Computed values

crystal & theory & result \\
\hline
TiN-gated HfO$_{2}$/SiO$_{2}$ bilayer (2.75 nm/0.4 nm) containing 1 cap-plane Sc and 1 second-plane C atoms plus 3 oxygen-plane and 4 contact-plane vacancies & PBEsol & W$_{sep}$ 8.62 J/m2 \\
type-B CoSi$_{2}$/Si interface with 1/3 ML P in plane 2 and a doping concentration of 3 × 10²⁰ cm⁻³ & PBEsol & W$_{sep}$ 3.02 J/m2; Fermi-level penetration into the slab's own bands 0.00 eV \\
dielectric stack of 1.8 nm HfO$_{2}$ over 0.7 nm SiO$_{2}$ topped with TaC and containing 1 capping-plane titanium and 2 oxygen-plane nitrogen atoms & PBEsol rigid separation & W$_{sep}$ 6.16 J/m2 \\